DFT results

- LaRuRhP2 (I-4m2): HSE03 calculated band gap 0.00 eV
- HfSn2S4Se2 (Cm, no. 8), +2.4% (001) biaxial strain, out-of-plane dimension fixed: HSE06+D3(BJ) calculated smallest direct gap 1.413 eV, energy relative to the unstrained cell 12.77 meV/atom, mean in-plane stress, positive in tension 3.565 GPa
- Al4N2PSb (Pm, no. 6): DFT (PBEsol) shortest distance from Sb to its first shell of neighbours 2.580 Å, longest distance from Sb to its first shell of neighbours 2.641 Å
- CuNiO2 (C2/m, no. 12): PET-OMat-S (machine-learned potential) volume 11.0 Å³/atom
- GeAs2S4 (R-3m, no. 166): DFT-LDA formation energy -0.27 eV/atom
- Lu2N (R-3m): r²SCAN+D3(BJ) formation energy -1.31 eV/atom
- KNa3Pt2H4 (P-4m2, no. 115): PET-OMAD-S (machine-learned potential) volume 18.4 Å³/atom
- Cu3In (Pm-3m): r2SCAN meta-GGA lowest optical phonon at the zone centre (negative if imaginary) 111.7 cm⁻¹, electron-phonon coupling constant λ 0.337, electrons' mean free path at 300 K 15.40 nm
- Ga3AlP4 (Pmm2, no. 25): rVV10 (remark: doubtful: it includes the strain energy of another functional's geometry) formation energy -0.47 eV/atom
- Al3GaC2O2 (Fmm2, no. 42): r2SCAN meta-GGA mean electron effective mass 0.28 m_e
- In3PSb2 (P3m1, no. 156): HSE06 hybrid DFT volume 31.8 Å³/atom
- Al2O3 (Pbcn): r2SCAN meta-GGA highest zone-centre vibration of the computed cell 814.2 cm⁻¹